Computed values

r2SCAN predicts that Ti4C3Si in Pmm2 has an atomic volume of 12.4 A^3/atom.